Simulation summary

La5Pb3C (space group P63/mcm)
functional: r²SCAN
plasma frequency: 1.22 eV
rms Fermi velocity: 1.50 ×10⁵ m/s
resistivity times mean free path: 56.2 ×10⁻¹⁶ Ω m²
lowest plasma frequency: 0.89 eV
highest plasma frequency: 1.69 eV
resistivity times mean free path along best axis: 31.3 ×10⁻¹⁶ Ω m²

Ga₅AgSc₆ (space group Cmmm)
functional: r²SCAN
field gradient Vzz (Ag): 0.49 ×10²¹ V/m²
field gradient's asymmetry (Ag): 0.35